Simulation summary

a free-standing (111) film of 5 cation layers cut from polar orthorhombic (Pca21) Hf0.5Zr0.5O2, polar axis c, Hf and Zr in alternate planes, with 1 × (O added as a peroxide) on each face per 45 Å² cell by r2SCAN+rVV10 (remark: not checked against measurements) → effective coordination number in cation layer 1 (counted from the polarization's positive face) 6.2, effective coordination number in cation layer 2 (counted from the polarization's positive face) 6.6, effective coordination number in cation layer 3 (counted from the polarization's positive face) 6.6, effective coordination number in cation layer 4 (counted from the polarization's positive face) 6.6, effective coordination number in cation layer 5 (counted from the polarization's positive face) 6.1
unsupported 6-cation-layer (001) slab cleaved from ferroelectric o-HfO2 (Pca21), polar axis c, with 1 H2O taken up on each face and 1 × (H⁺ taken off on the positive face and H⁺ added on the negative face) per 26 Å² cell by r2SCAN+rVV10 (remark: not checked against measurements) → effective coordination number in cation layer 1 (counted from the polarization's positive face) 5.5, effective coordination number in cation layer 2 (counted from the polarization's positive face) 6.8, effective coordination number in cation layer 3 (counted from the polarization's positive face) 6.8, effective coordination number in cation layer 4 (counted from the polarization's positive face) 6.8, effective coordination number in cation layer 5 (counted from the polarization's positive face) 6.7, effective coordination number in cation layer 6 (counted from the polarization's positive face) 6.3
unsupported 8-cation-layer (101) slab cleaved from ferroelectric o-ZrO2 (Pca21), polar axis c, with 2 H2O taken up on each face and 1 × (H⁺ taken off on the positive face and H⁺ added on the negative face) per 37 Å² cell by r2SCAN+rVV10 (remark: not checked against measurements) → effective coordination number in cation layer 1 (counted from the polarization's positive face) 5.3, effective coordination number in cation layer 2 (counted from the polarization's positive face) 6.6, effective coordination number in cation layer 3 (counted from the polarization's positive face) 6.8, effective coordination number in cation layer 4 (counted from the polarization's positive face) 6.7, effective coordination number in cation layer 5 (counted from the polarization's positive face) 6.8, effective coordination number in cation layer 6 (counted from the polarization's positive face) 6.7